CdMg₂S₂Se in #160, at 4 GPa; HSE06 hybrid DFT; wavenumber of the lowest-lying optical phonon at the Brillouin zone centre (negative if imaginary) 40.33 cm^-1
ordered LaAl₀.₂₅Ga₀.₇₅ in #8, -1% biaxial strain in the (001) plane; DFT (PBEsol); wavenumber of the lowest-lying optical phonon at the Brillouin zone centre (negative if imaginary) 63.43 cm^-1
HfNb₃Sn₂ in #38; PET-OMat-S (machine-learned potential); wavenumber of the lowest-lying optical phonon at the Brillouin zone centre (negative if imaginary) 75.24 cm^-1
Cu2HgSiSe4 in I-42m; DFT (PBEsol); wavenumber of the lowest-lying optical phonon at the Brillouin zone centre (negative if imaginary) 34.38 cm^-1; isotropic average of the lattice thermal conductivity tensor at room temperature 1.966 W/m·K; phonon thermal conductivity perpendicular to the c-axis at room temperature 2.126 W/m·K; orientation-averaged phonon thermal conductivity at room temperature for isotopically pure material 1.978 W/m·K
ZnAl₂Se₄ in #111, -0.75% uniaxial strain along [110]; PBEsol+U; wavenumber of the lowest-lying optical phonon at the Brillouin zone centre (negative if imaginary) 80.56 cm^-1; ⟨ε∞⟩ 6.617; orientationally averaged refractive index in the long-wavelength limit 2.572
Al₃BN₂P₂ in #115; r2SCAN meta-GGA; wavenumber of the lowest-lying optical phonon at the Brillouin zone centre (negative if imaginary) 183.1 cm^-1; isotropic average of the lattice thermal conductivity tensor at room temperature 101.6 W/m·K; phonon thermal conductivity perpendicular to the c-axis at room temperature 116.3 W/m·K; κL,c(300 K) 72.14 W/m·K; orientation-averaged phonon thermal conductivity at room temperature for isotopically pure material 102.7 W/m·K
Ba₅In in #123, +1.2% biaxial strain in the (100) plane; MACE-MPA-0 (machine-learned potential); wavenumber of the lowest-lying optical phonon at the Brillouin zone centre (negative if imaginary) 25.12 cm^-1
InGa₅Bi₆ in #156, at 2 GPa; DFT (PBEsol) (remark: doubtful: differences from other cells or methods may come from unequal k-meshes, smearings or other settings); wavenumber of the lowest-lying optical phonon at the Brillouin zone centre (negative if imaginary) 16.58 cm^-1
ZrWSe₃Te in #156; r²SCAN+rVV10; wavenumber of the lowest-lying optical phonon at the Brillouin zone centre (negative if imaginary) 26.45 cm^-1
Ba₂AgCuS₄ in #12, on the lattice of Sr2AgCuS4; HSE06 hybrid DFT; wavenumber of the lowest-lying optical phonon at the Brillouin zone centre (negative if imaginary) -55.89 cm^-1
Cd₃HgZn₂Te₆ in #156, at 1.5 GPa; HSE06 hybrid DFT; wavenumber of the lowest-lying optical phonon at the Brillouin zone centre (negative if imaginary) 17.92 cm^-1
Zr₂VCN in #5; MACE-MPA-0 (machine-learned potential); wavenumber of the lowest-lying optical phonon at the Brillouin zone centre (negative if imaginary) 109.8 cm^-1